Simulation summary

CdMg2Te4Zn in Cm, No. 8, neutral Cd-on-Zn antisite defect (CdZn), supercell size: 32 atoms by DFT (r2SCAN) → average outward relaxation of the first-neighbor shell around the defect 0.153 Å, max. displacement of host atoms 0.155 Å
Na2ScSe4Y in P2/m, No. 10, neutral Y-on-Na antisite defect (YNa) (site 1 of 2), supercell size: 32 atoms by DFT (r2SCAN) → average outward relaxation of the first-neighbor shell around the defect -0.114 Å, max. displacement of host atoms 0.138 Å